Simulation summary

- orthorhombic FeSb2 (Pnnm), (010) surface plane, thickness t = 12.9 Å: DFT (PBEsol) (remark: doubtful) magnetization M 0.17 μB/atom
- orthorhombic Fe3Al2B2 (Cmmm): r2SCAN meta-GGA magnetization M 0.33 μB/atom
- monoclinic CrPS4 (C2/m): optB88-vdW magnetization M 0.50 μB/atom
- orthorhombic NaCuF3 (Pnma), (001) surface plane, thickness t = 8.1 Å: DFT (PBEsol) (remark: doubtful: the cell isn't fully relaxed) magnetization M 0.07 μB/atom
- MnSb2O6 (P-31m), (11-20) surface, 7.8 Å film: DFT (PBEsol) magnetization M 0.52 μB/atom
- orthorhombic Fe5Ir (Cmmm), (010) surface plane, thickness t = 17.3 Å: v2-sregTM magnetization M 2.44 μB/atom
- tetragonal MoCo2Pt (I-4m2), (100) surface plane, thickness t = 7.3 Å: BLYP magnetization M 0.52 μB/atom
- cubic Fe (Fm-3m), (111) surface plane, thickness t = 7.9 Å: DFT (PBEsol) (remark: doubtful) magnetization M 0.65 μB/atom
- LuFe4Ge2, (100)-oriented slab, ~10 Å thick: r2SCAN meta-GGA magnetization M 1.19 μB/atom
- BaCrS2 (P4/nmm), (100) surface, 4.5 Å film: HISS magnetization M 1.00 μB/atom
- MnCO3 (P2/c), (010) surface, 14.3 Å film: DFT (PBEsol) (remark: not the ground state) magnetization M 1.00 μB/atom
- tetragonal CaMnFeSi2 (I-4m2), (100) surface plane, thickness t = 7.7 Å: HISS magnetization M 1.22 μB/atom